Within DFT (r2SCAN), Sn$_{12}$MgLa$_{3}$ [P4/mmm, No. 123] is found to have a mean atoms-in-molecules (AIM) basin volume for La of 23.1 Å^3, a mean atoms-in-molecules (AIM) basin volume for Mg of 8.0 Å^3 and a mean atoms-in-molecules (AIM) basin volume for Sn of 29.7 Å^3.